DFT results

| Compound | Space group | System | Functional | Remark | Result |
|---|---|---|---|---|---|
| Na₂(H₂SeO₃)(SeO₄)·H₂O | Cmc2₁ | - | r²SCAN + spin-orbit coupling | - | valence-band spin-splitting energy 3 meV; spin-orbit-induced spin splitting in the conduction band 7 meV |
| MnSnTeO₆ | P-31c | recoil-free γ-ray resonance absorption by tin-119 | r2SCAN meta-GGA | - | Sn isomer shift relative to CaSnO₃ or SnO₂ 0.16 mm/s; quadrupolar splitting for Sn -0.63 mm/s; V_zz at the Sn nucleus 7.55 ×10²¹ V/m²; asymmetry parameter of the electric field gradient at Sn 0.00 |
| FePd₃Cu₂ | P4/mmm | - | r2SCAN meta-GGA | - | V_zz at the Fe nucleus 1.89 ×10²¹ V/m²; asymmetry parameter of the electric field gradient at Fe 0.00; V_zz at the Cu nucleus 1.00 ×10²¹ V/m²; asymmetry parameter of the electric field gradient at Cu 0.00; magnitude of the Cu quadrupole coupling constant 5.33 MHz; highest nuclear quadrupole resonance frequency of copper 2.67 MHz |
| Cs₃LaEr₂Se₆ | C2/m | - | r²SCAN+rVV10 | - | conduction-band density-of-states effective mass 1.2 m_0; effective density of states at the conduction band edge at 300 K 3.3e+19 cm^-3; gap to the next-higher conduction band 0.46 eV; hole effective mass m_p* 0.91 m_0; hole DOS effective mass 1.6 m_0; N_V (300 K) 5.3e+19 cm^-3 |
| CaLa2Bi2 | P4/mbm | - | r²SCAN+rVV10 | - | Ca-3d N(E_F) per eV per Ca atom 0.19; La-5d N(E_F) per eV per La atom 0.42; La-4f N(E_F) per eV per La atom 0.044; Bi-6s N(E_F) per eV per Bi atom 0.003; Bi-6p N(E_F) per eV per Bi atom 0.045 |
| NpFe | Fd-3m | - | r2SCAN meta-GGA | - | average volume per atom 15.7 A^3/atom |
| La₁₂Ni₂Ir₅ | C2/m | - | r2SCAN meta-GGA | - | La-5d N(E_F) per eV per La atom 0.81; La-4f N(E_F) per eV per La atom 0.078; Ni-3d N(E_F) per eV per Ni atom 0.21; Ir-5d N(E_F) per eV per Ir atom 0.19 |
| C₂₄H₂₀N₄ | I-42m | - | r²SCAN+rVV10 | - | shear elastic modulus 6.4 GPa; Young's modulus 16.6 GPa; Poisson's coefficient ν 0.30; mass per unit volume 1.38 g cm⁻³; bulk modulus (K) 12.4 GPa; universal anisotropic index 4.9 |
| Au2ZnAl6 | Immm | - | r2SCAN meta-GGA | - | L* (CIELAB colour) 69; CIE 1976 a* coordinate 0.00; b* (CIELAB color) -18; CIELAB chroma C* 18 |
| LiIO₄ | P2₁/c | - | HSE06 hybrid DFT | - | calculated VBM–CBM gap 4.22 eV |
| Au₇Ga₃ | P6₃mc | - | r2SCAN meta-GGA | - | avg. Bader charge (Au) -0.33 e; avg. Bader charge (Ga) 0.76 e |
| Ni₂IrPdSi₂ | P4mm | - | r2SCAN meta-GGA | metallic, and in good metals electrons carry most of the heat | K/G 3.01; longitudinal sound velocity 5.66 km/s; transverse sound velocity 2.71 km/s; Debye velocity 3.05 km/s; Debye temp. 393 K; minimum lattice thermal conductivity 1.2 W/m·K |
| LaBiSb₂ | P4/mmm | - | r²SCAN+rVV10 | - | total DOS at the Fermi energy calculated with SOC 0.64 per eV per atom |
| ZrAgB | P-3m1 | - | r2SCAN meta-GGA | - | shortest B–B bond length 1.84 Å; first-neighbor distance r(Zr–B) 2.50 Å; shortest Ag–Ag bond length 2.87 Å |
| Sr₂Ru₃O₁₀ | P-1 | - | r2SCAN meta-GGA | - | 4d-projected electron count per Ru site in the occupied bands 5.5; band center ε_4d − E_VBM of occupied Ru states -4.89 eV; 2p-projected electron count per O site in the occupied bands 4.9; band center ε_2p − E_VBM of occupied O states -3.63 eV |
| Heusler Co₂NbGa | - | - | r2SCAN meta-GGA | - | interband contribution to ε_2 at 3 eV 34; interband contribution to ε_2 at 5 eV 10 |